| Formula | Symmetry | Case | Functional | Remark | Result | experimental value |
|---|---|---|---|---|---|---|
| SnGeO$_{4}$ | Cmmm | (100) surface plane, d$_{slab}$ = 9.7 Å | PBE+D3(BJ) | - | calculated E$_{g}$ 0.58 eV | - |
| PdTaNbS$_{6}$ | - | neutral missing S atom (VS) (site 5 of 6) in a sheet, 27-atom cell, chemical potentials of the pure elements | PET-OMat-S (machine-learned potential) | - | E$_{f}$ 1.34 eV | - |
| Ga2S2Te | I41md | Zn substituting for Ga, 1 in 12 | DFT-PBEsol | - | a 7.058 angstrom; lattice parameter c 10.20 angstrom; mean distance between the dopant and its 4 nearest neighbours 2.411 angstrom; per-atom volume change ΔV/V$_{0}$ -0.306 % | - |
| Mn$_{2}$FeNi | P4/mmm | - | DFT-PBEsol | - | v$_{L}$ (polycrystal) 6.025 km s⁻¹; transverse wave speed c$_{T}$ in a polycrystalline solid 3.161 km s⁻¹; Debye temperature (elastic) 470.0 K | - |
| Rb$_{2}$SnF$_{6}$ | P$\bar{3}$m1 | (10$\bar{1}$0) surface plane, d$_{slab}$ = 16.1 Å | HSE06@PBE | - | calculated smallest direct gap 7.594 eV | - |
| Al | Fm$\bar{3}$m | neutral single vacancy (VAl), 27-atom cell, chemical potentials of the pure elements | EAM (force field) | - | E$_{f}$ 0.73 eV | Al (Fm-3m): vacancy formation energy = 0.66 eV (recommended monovacancy formation enthalpy) |
| InGa$_{2}$P$_{3}$ | P3m1 | (11$\bar{2}$0) surface plane, d$_{slab}$ = 7.9 Å | DFT-r2SCAN | - | ionization energy 5.55 eV | - |
| Ge$_{7}$Si | Amm2 | neutral missing Ge atom (VGe) (site 1 of 5), supercell of 32 atoms, under silicon-rich conditions | DFT-PBE | doubtful | E$_{f}$ 2.81 eV | - |
| GaAlN2 | R-3m | C substituting for N, 7.14% C | DFT-PBEsol | - | calculated max. energy gap near E$_{F}$ 1.686 eV; calculated electronic gap between occupied and empty levels 0.000 eV | - |
| In$_{3}$GaN$_{2}$As$_{2}$ | P$\bar{4}$m2 | substitutional Sn on the As site (SnAs) (site 2 of 3), x_Sn = 12.5% | DFT-PBEsol | - | density of states N(E) averaged over approximately E$_{F}$ ± 0.4 eV 0.245 states/eV per atom | - |
| LaI3 | R-3 | - | PBE+D4 | - | calculated smallest direct gap 2.994 eV | - |
| InGa$_{4}$Sb$_{5}$ | Cm | substitutional Al on the Ga site (AlGa) (site 2 of 4), 1 in every 12 substituted | DFT-PBEsol | - | a 14.53 angstrom; lattice parameter b 4.377 angstrom; lattice parameter c 10.74 angstrom; mean distance between the dopant and its 4 nearest neighbours 2.671 angstrom; per-atom volume change ΔV/V$_{0}$ 0.157 % | - |
| W$_{2}$Mo$_{3}$N$_{5}$ | P$\bar{6}$m2 | substitutional Hf on the W site (HfW), x_Hf = 25% | DFT-PBEsol | - | density of states N(E) averaged over approximately E$_{F}$ ± 0.4 eV 0.482 states/eV per atom | - |
| IrCu | P4/mmm | (110) surface, 7.5 Å film | DFT-r2SCAN | doubtful: it includes the strain energy of another functional's geometry | surface formation energy 2.29 J m-2 | - |
| Cu$_{8}$SbAs$_{3}$ | Amm2 | substitutional P on the As site (PAs) (site 1 of 2), 1 in every 6 substituted | DFT-PBE | - | density of states N(E) averaged over approximately E$_{F}$ ± 0.4 eV 0.322 states/eV per atom | - |
| hexagonal InN | - | substitutional Mg on the In site (MgIn), 1 in every 18 substituted | DFT-PBE | - | energy of substitution -0.22 eV | - |
| Cd$_{4}$Se$_{3}$Te | Pmm2 | substitutional Al on the Cd site (AlCd) (next to 4 Se), x_Al = 25% | DFT-r2SCAN | - | a 4.633 angstrom; lattice parameter b 8.613 angstrom; lattice parameter c 5.859 angstrom; mean distance between the dopant and its 4 nearest neighbours 2.502 angstrom; per-atom volume change ΔV/V$_{0}$ -3.848 % | - |
| Na$_{2}$MgSiO$_{4}$ | Pc | - | DFT-PBE | - | formation energy from the elements -2.45 eV/atom | - |
| YInH$_{6}$O$_{6}$ | P$\bar{6}$ | - | DFT-PBEsol | - | highest zone-center phonon frequency of the computed cell 3637 cm^-1 | - |
| fcc Cu | - | (111) surface plane, d$_{slab}$ = 12.4 Å | PW91 | - | density of states N(E) averaged over approximately E$_{F}$ ± 0.2 eV 0.311 states/eV per atom | - |
| SrCu2Ge2 | I4/mmm | (100) surface, 8.4 Å film | SevenNet-l3i5 (machine-learned potential) | - | surface formation energy 0.78 J m-2 | - |
| CaGa | Cmcm | - | DFT-PBEsol | - | density of states N(E) averaged over approximately E$_{F}$ ± 0.2 eV 0.469 states/eV per atom | - |
| WSiGe | Cmmm | substitutional Sn on the Ge site (SnGe), x_Sn = 12.5% | DFT (LDA) | - | a 4.607 angstrom; lattice parameter b 8.016 angstrom; lattice parameter c 4.600 angstrom; mean distance between the dopant and its 10 nearest neighbours 2.714 angstrom; per-atom volume change ΔV/V$_{0}$ 2.020 % | - |
| CdHg$_{3}$Sb$_{4}$S$_{8}$Cl$_{4}$ | Pm | - | PBEsol+D3 | - | calculated E$_{g}$ 1.06 eV | - |